First-principles data

K2CeHfS4 (space group P2/m) by r²SCAN+rVV10 => net moment 0.00 μB/atom
OsBrCl4 (space group P-1) by r²SCAN+rVV10 => net moment 0.00 μB/atom
Cl$_6$K$_3$Np (space group No. 14) by r²SCAN+rVV10 => net moment 0.40 μB/atom
RbTlVCl4 (space group I4mm) by r²SCAN+U+rVV10 => net moment 0.00 μB/atom
La5ZnGe3 (space group P63/mcm) by DFT-r2SCAN => net moment 0.27 μB/atom
Fr$_2$Pd$_3$S$_6$U (space group No. 69) by r²SCAN+rVV10 => net moment 0.17 μB/atom
YZr2Sn (space group Cmcm) by DFT-r2SCAN => net moment 0.00 μB/atom
Rb3MoBr6 (space group P2_1/c) by r²SCAN+U+rVV10 => net moment 0.00 μB/atom
BCo$_3$La (space group No. 74) by DFT-r2SCAN => net moment 0.73 μB/atom
MnPd3Al (space group Cmcm) by DFT-r2SCAN => net moment 0.00 μB/atom
Ag$_2$PdPt$_5$ (space group No. 139) by DFT-r2SCAN => net moment 0.12 μB/atom
Cl$_6$LiNa$_2$U (space group No. 146) by r²SCAN+U => net moment 0.30 μB/atom